Tl2Ti4O9(100) slab (space group C2/m)
functional: r²SCAN+rVV10
ionization energy: 5.76 eV